Relaxed structures from a DFT study of Be on Ga's site next to a vacancy of N in GaN (P63mc)

They can include metastable forms, forms that only their symmetry keeps from distorting, and reference structures, such as a clean host or a free molecule. Many lattices were held, and may come from another functional. Learned potentials proposed many of the starting structures, and made any amorphous part.

A supercell with the defect (1 Be, 35 Ga and 35 N atoms, charge +2), relaxed in r2SCAN:
71
Lattice="-7.9599 2.7574 5.1846 7.9599 -2.7574 5.1846 4.7759 8.2721 5.1846" pbc="T T T"
N 0.002 1.84 1.958
Ga 1.596 0.909 2.555
Ga -1.587 0.963 2.613
N 6.379 -1.823 4.537
N 1.585 0.921 4.515
N 4.78 0.941 4.548
N -3.175 3.686 4.545
N 3.173 3.685 4.538
N -1.602 0.934 4.552
N 0.01 3.673 4.553
Ga 4.752 -0.876 5.194
Ga 0.005 1.835 5.196
Ga 3.155 1.797 5.195
Ga 6.413 1.78 5.191
Ga -3.197 1.853 5.187
Ga -1.586 4.578 5.196
Ga 1.576 4.592 5.209
Ga 4.788 4.226 5.31
Ga 2.876 7.539 5.313
N 6.399 7.368 6.999
N 4.764 -0.919 7.145
N -3.172 1.846 7.139
N 3.174 1.833 7.145
N 6.375 1.838 7.136
N -4.767 4.6 7.138
N -1.581 4.594 7.146
N 1.589 4.601 7.147
N 7.965 4.602 7.146
N 0.022 1.82 7.153
N 4.779 4.589 7.152
N 0.002 7.378 7.152
N 3.183 7.358 7.155
Ga 7.959 6.449 7.744
Ga 4.834 6.467 7.705
Ga -1.585 0.939 7.762
Ga 1.598 0.898 7.841
Ga 4.779 0.928 7.784
Ga 7.966 0.914 7.786
Ga -3.179 3.684 7.774
Ga 0.003 3.661 7.782
Ga 3.151 3.665 7.798
Ga 6.407 3.662 7.793
Ga 9.543 3.673 7.763
Ga -4.788 6.426 7.76
Ga -1.573 6.426 7.763
Ga 1.567 6.421 7.806
Ga -0.01 9.211 7.842
N 0.026 3.633 9.732
N 3.163 3.667 9.734
N 6.373 3.665 9.733
N 9.543 3.671 9.726
N -1.567 6.427 9.721
N 4.779 6.435 9.702
N 7.973 6.44 9.707
N 1.557 6.451 9.743
N 1.617 0.782 9.789
N -0.102 9.277 9.789
Ga 4.765 4.564 10.304
Ga 3.156 7.368 10.305
Ga 6.393 7.368 10.311
Ga 0.06 1.783 10.387
Ga 3.184 1.822 10.37
Ga 1.579 4.601 10.38
Ga 7.913 4.62 10.383
Ga -0.02 7.428 10.389
Be -1.195 10.336 10.531
N 1.594 4.6 12.331
N 4.779 4.578 12.312
N 3.172 7.361 12.315
N 6.386 7.36 12.295
Ga 4.785 6.437 12.538

A supercell with the defect (1 Be, 35 Ga and 35 N atoms, charge +2), relaxed in HSE06:
71
Lattice="-7.9599 2.7574 5.1846 7.9599 -2.7574 5.1846 4.7759 8.2721 5.1846" pbc="T T T"
N 0.002 1.84 1.959
Ga 1.597 0.912 2.553
Ga -1.587 0.966 2.614
N 6.377 -1.825 4.54
N 1.584 0.921 4.514
N 4.779 0.942 4.549
N -3.173 3.688 4.546
N 3.176 3.686 4.541
N -1.601 0.936 4.551
N 0.012 3.674 4.555
Ga 4.751 -0.872 5.193
Ga 0.006 1.835 5.196
Ga 3.152 1.795 5.194
Ga 6.416 1.776 5.191
Ga -3.195 1.855 5.188
Ga -1.585 4.578 5.195
Ga 1.578 4.593 5.209
Ga 4.788 4.205 5.318
Ga 2.858 7.55 5.321
Be -5.963 2.067 5.351
N 6.4 7.369 7.006
N 4.764 -0.919 7.145
N -3.17 1.846 7.141
N 3.174 1.832 7.145
N 6.376 1.837 7.137
N -4.765 4.603 7.139
N -1.58 4.595 7.147
N 1.589 4.601 7.148
N 7.966 4.601 7.148
N 0.022 1.819 7.155
N 4.779 4.588 7.152
N 0 7.377 7.153
N 3.181 7.359 7.155
Ga 7.962 6.448 7.743
Ga 4.832 6.466 7.705
Ga -1.585 0.938 7.762
Ga 1.598 0.895 7.839
Ga 4.78 0.928 7.784
Ga 7.968 0.914 7.786
Ga -3.178 3.684 7.773
Ga 0.004 3.66 7.782
Ga 3.149 3.664 7.798
Ga 6.409 3.661 7.794
Ga 9.545 3.674 7.762
Ga -4.787 6.428 7.76
Ga -1.575 6.426 7.764
Ga 1.564 6.42 7.807
Ga -0.012 9.212 7.84
N 0.027 3.632 9.734
N 3.163 3.667 9.734
N 6.372 3.665 9.733
N 9.544 3.674 9.729
N -1.569 6.426 9.724
N 4.777 6.435 9.707
N 7.974 6.439 9.707
N 1.556 6.451 9.743
N 1.62 0.785 9.789
N -0.096 9.276 9.789
Ga 4.765 4.56 10.3
Ga 3.151 7.371 10.301
Ga 6.396 7.37 10.305
Ga 0.06 1.782 10.388
Ga 3.186 1.823 10.371
Ga 1.58 4.6 10.38
Ga 7.908 4.619 10.382
Ga -0.021 7.427 10.39
N 1.595 4.601 12.333
N 4.779 4.58 12.311
N 3.174 7.361 12.313
N 6.385 7.359 12.291
Ga 4.785 6.438 12.506

A supercell with the defect (1 Be, 35 Ga and 35 N atoms, charge +2), relaxed in PBEsol:
71
Lattice="-7.9599 2.7574 5.1846 7.9599 -2.7574 5.1846 4.7759 8.2721 5.1846" pbc="T T T"
N 0.003 1.84 1.959
Ga 1.597 0.911 2.556
Ga -1.587 0.965 2.613
N 6.379 -1.822 4.537
N 1.585 0.922 4.516
N 4.78 0.94 4.548
N -3.174 3.687 4.545
N 3.172 3.685 4.537
N -1.601 0.935 4.551
N 0.01 3.673 4.554
Ga 4.751 -0.877 5.196
Ga 0.005 1.835 5.197
Ga 3.155 1.796 5.196
Ga 6.412 1.778 5.193
Ga -3.197 1.853 5.188
Ga -1.586 4.578 5.196
Ga 1.576 4.592 5.21
Ga 4.788 4.22 5.311
Ga 2.87 7.541 5.313
N 6.4 7.369 7.003
N 4.764 -0.918 7.145
N -3.172 1.846 7.139
N 3.175 1.832 7.145
N 6.376 1.837 7.137
N -4.766 4.601 7.138
N -1.581 4.594 7.146
N 1.589 4.6 7.147
N 7.965 4.602 7.146
N 0.022 1.821 7.154
N 4.78 4.588 7.153
N 0.001 7.377 7.152
N 3.181 7.359 7.155
Ga 7.96 6.449 7.745
Ga 4.834 6.467 7.704
Ga -1.585 0.939 7.762
Ga 1.598 0.899 7.84
Ga 4.78 0.928 7.785
Ga 7.967 0.914 7.787
Ga -3.178 3.683 7.774
Ga 0.003 3.661 7.782
Ga 3.151 3.665 7.798
Ga 6.408 3.662 7.793
Ga 9.543 3.673 7.762
Ga -4.787 6.427 7.76
Ga -1.574 6.425 7.764
Ga 1.567 6.42 7.806
Ga -0.009 9.211 7.841
N 0.026 3.634 9.733
N 3.164 3.667 9.734
N 6.373 3.664 9.733
N 9.541 3.671 9.725
N -1.566 6.426 9.72
N 1.557 6.45 9.743
N 4.778 6.435 9.7
N 7.973 6.439 9.707
N 1.617 0.786 9.787
N -0.098 9.275 9.787
Ga 4.765 4.564 10.303
Ga 3.155 7.368 10.303
Ga 6.392 7.368 10.31
Ga 0.059 1.784 10.388
Ga 3.185 1.822 10.371
Ga 1.58 4.6 10.38
Ga 7.911 4.62 10.384
Ga -0.019 7.427 10.389
Be -1.194 10.335 10.532
N 1.594 4.6 12.332
N 4.779 4.578 12.312
N 3.172 7.362 12.314
N 6.387 7.361 12.295
Ga 4.785 6.438 12.533

A supercell with the defect (1 Be, 35 Ga and 35 N atoms, charge +2), relaxed in RPBE:
71
Lattice="-7.9599 2.7574 5.1846 7.9599 -2.7574 5.1846 4.7759 8.2721 5.1846" pbc="T T T"
N 0.001 1.839 1.959
Ga 1.594 0.905 2.553
Ga -1.588 0.96 2.611
N 6.385 -1.827 4.534
N 1.585 0.92 4.514
N 4.781 0.94 4.547
N -3.177 3.685 4.543
N 3.174 3.693 4.535
N -1.607 0.932 4.553
N 0.009 3.672 4.553
Ga 4.755 -0.882 5.194
Ga 0.003 1.833 5.195
Ga 3.157 1.8 5.195
Ga 6.41 1.785 5.191
Ga -3.207 1.85 5.185
Ga -1.589 4.577 5.194
Ga 1.575 4.59 5.21
Ga 4.789 4.258 5.296
Ga 2.907 7.522 5.299
N 6.393 7.366 6.984
N 4.763 -0.921 7.145
N -3.174 1.845 7.138
N 3.173 1.833 7.145
N 6.374 1.839 7.136
N -4.769 4.599 7.137
N -1.582 4.594 7.145
N 1.59 4.601 7.148
N 4.779 4.595 7.148
N 7.965 4.602 7.147
N 0.023 1.82 7.152
N 0.006 7.379 7.151
N 3.189 7.354 7.15
Ga 4.837 6.468 7.706
Ga 7.954 6.452 7.742
Ga -1.586 0.941 7.76
Ga 1.597 0.898 7.843
Ga 4.779 0.927 7.781
Ga 7.965 0.914 7.785
Ga -3.179 3.683 7.773
Ga 0.003 3.661 7.781
Ga 3.154 3.667 7.796
Ga 6.405 3.664 7.792
Ga 9.542 3.671 7.762
Ga -4.791 6.425 7.758
Ga -1.569 6.426 7.762
Ga 1.572 6.423 7.805
Ga -0.01 9.21 7.844
N 0.025 3.634 9.732
N 3.164 3.665 9.736
N 6.374 3.666 9.735
N 9.551 3.667 9.723
N -1.565 6.435 9.718
N 4.78 6.435 9.699
N 7.972 6.44 9.705
N 1.558 6.454 9.744
N 1.608 0.767 9.789
N -0.122 9.278 9.789
Ga 4.766 4.568 10.311
Ga 3.161 7.364 10.312
Ga 6.39 7.366 10.317
Ga 0.06 1.783 10.388
Ga 3.178 1.816 10.368
Ga 1.579 4.602 10.378
Ga 7.92 4.62 10.381
Ga -0.019 7.431 10.389
Be -1.207 10.33 10.528
N 1.593 4.599 12.329
N 4.779 4.579 12.324
N 3.175 7.36 12.326
N 6.385 7.359 12.303
Ga 4.786 6.438 12.581
